Computed values

compound	space group	system	theory	remark	result
α-cristobalite SiO2(101) terminated by 4.9 non-geminal single silanol groups per nm²	-	reaction O-H* + Hf(MeCp)2Me(OMe) → O-Hf(MeCp)2Me* + MeOH (first ligand exchange), 1.63 nm² cell	r2SCAN+rVV10	-	R(H-O) in the transition-state geometry, new bond 1.27 angstrom; R(Hf-O) in the transition-state geometry, new bond 2.38 angstrom; d(O–H) at the TS (bond cleaved) 1.14 angstrom; d(Hf–O) at the TS (bond cleaved) 2.22 angstrom; νi(TS), lower bound 371 cm⁻¹
amorphous InGaZnO4 of low density (5.53 g/cm³)	-	O atom (neighbours Ga at 1.88 Å (which has 4 O), Zn at 2.00 Å (4 O), Zn at 2.13 Å (4 O), In at 2.26 Å (4 O); 3.31 Å from the defect) at an O vacancy (charge +1; the missing O was bonded to 2 In and 1 Ga; nearest metals In at 1.9 Å, In at 2.2 Å, Ga at 2.9 Å, Ga at 3.2 Å and Zn at 3.2 Å)	LAK on r2SCAN geometries	a learned potential made the glass; this form is never the stable one in HSE06	s-projected atomic spin population (PAW sphere) 0.005 electrons; p-projected spin density integrated over the atomic PAW sphere 0.060 electrons
elemental ruthenium (Ru)	P63/mmc, No. 194	substrate-free layer, 1.41 nm thick, parallel to the (10-10) plane, 12 atomic layers, both faces Ru-terminated and cut 0.78 Å above the next layer	r²SCAN	not checked against measurements; magnetic here, unlike the bulk, perhaps spuriously	formation energy per atom relative to the parent bulk crystal at 0 K 0.383 eV per atom; energy relative to bulk, normalised to the nominal surface area (T = 0 K) 3.19 J m-2
m-hafnium(IV) oxide	-	Ti_i center, charge +1, spin 1/2, about Ci symmetry, nucleus: Hf with 7 O at 2.03 to 2.25 Å, 4.95 Å from the atom with the most spin, mean of 2 alike	HSE	hardly checked against measurements for such a metal; the isotropic part lacks core polarization	¹⁷⁷Hf isotropic hyperfine parameter a_iso 3.95 MHz; ¹⁷⁷Hf anisotropic hyperfine parameter b (A∥ = a + 2b) 0.34 MHz
O(2×1)/Mo(110) with threefold-hollow adsorption at θ_O = 0.5	-	surface Mo atom (bonded to O and 9 Mo, and to N and F of the adsorbate; 1.0 Å below the adsorbate-free surface's top heavy atom) beside reacted NF3 (split into N (on Mo) and 3 × F (on Mo)), coverage 0.89 per nm²	r2SCAN on r2SCAN+rVV10 geometries	other products may be lower	ground-state Bader charge of Mo 1.09 e; Q_Bader of Mo (final state, incl. core-hole charge) 0.66 e